A neutral Zn vacancy in Zn2SiO4 in I-42d (28-atom cell) was studied in r2SCAN, where its largest local spin magnetic moment μ_spin equals 0.221 Bohr magnetons. HfSnSi2O8 in P-1 was studied in PBE, where its m_e* equals 0.37 m_0. the hexagonal NiCu(11-20) surface in P-6m2 (3.7 Å thick layer) was studied in PBE, where its surface energy σ equals 2.0 J/m². Within BLYP+D3(BJ), stannite Cu2ZnGeS4 in I-42m is found to have a calculated largest spacing between adjacent energy levels near the Fermi level of 0.656 eV and a calculated energy gap between occupied and unoccupied states of 0.656 eV. Measurements on it find a band gap of 2.25 eV (stannite, 300 K, direct). Within PET-MAD-S 1.6 (machine-learned potential), the rhombohedral Ti2CN(10-10) surface in R-3m (3.5 Å thick layer) is found to have a surface energy σ of 3.1 J/m². Within LDA, tetragonal ordered Ga0.5Al0.5P in P-4m2 is found to have a bulk modulus K of 89 GPa. Within PBE, the Na3As-type Na3P(0001) surface (17.5 Å thick layer) is found to have an E_vac − E_CBM of 2.2 eV. A neutral vacancy on the Ge sublattice (VGe) (site 5 of 6) in monoclinic Ge6Si in C2/m (42-site supercell) was studied in PBE0, where its largest local spin magnetic moment μ_spin equals 0.129 Bohr magnetons.